Task: estimate the DFT-HSE06 result for a 2D form of InB3N2P2 (remark: doubtful).
Answer: electron affinity 3.6 eV

Task: estimate the DFT-PBEsol result for a 2D form of In2Si2P3Br3 (using the Al2Si2P3Br3 cell parameters) (remark: doubtful).
Answer: electron affinity 4.3 eV

Task: estimate the HLE17 result for a 2D form of Ge2SeTe (both in-plane lattice constants changed by +1.5%) (remark: doubtful).
Answer: electron affinity 4.5 eV

Task: estimate the DFT (LDA) result for a 2D form of Ga4TeSeS2 (-1.5% uniaxial strain along the shortest lattice vector) (remark: doubtful).
Answer: electron affinity 4.1 eV

Q: What does HSE06@PBE give for a sheet of BiOI (+2.25% biaxial strain in its plane)?
A: The electron affinity is 4.9 eV.

Task: estimate the DFT-r2SCAN result for a sheet of WSSe (remark: doubtful).
Answer: electron affinity 4.2 eV

Q: What does DFT-r2SCAN give for a 2D form of CdSnSeTe (remark: doubtful)?
A: The electron affinity is 4.5 eV.

Task: estimate the DFT-HSE06 result for a 2D form of NbSe2Cl2 (uniaxial strain of +2% in the sheet plane, transverse to the shortest primitive vector).
Answer: electron affinity 3.8 eV

Task: estimate the HSE06@PBE result for a 2D form of InTe.
Answer: electron affinity 3.7 eV

Task: estimate the DFT (LDA) result for a 2D form of Ge2Bi2Se5 (both in-plane lattice constants changed by -0.5%).
Answer: electron affinity 5.0 eV

Task: estimate the DFT-r2SCAN result for a sheet of InCl3 (on the lattice of InBr3).
Answer: electron affinity 4.6 eV

Q: What does DFT (LDA) give for a 2D form of SnS2?
A: The electron affinity is 5.4 eV.

Task: estimate the DFT-HSE06 result for a 2D form of GeBiSbTe4 (both in-plane lattice constants changed by +1.2%) (remark: doubtful).
Answer: electron affinity 5.0 eV

Task: estimate the DFT-PBEsol result for a 2D form of GeBiSbS4.
Answer: electron affinity 5.1 eV

Q: What does DFT-PBEsol give for a 2D form of WS2 (both in-plane lattice constants changed by -0.5%)?
A: The electron affinity is 3.7 eV.

Q: What does DFT-HSE06 give for a 2D form of As5P (remark: doubtful)?
A: The electron affinity is 3.6 eV.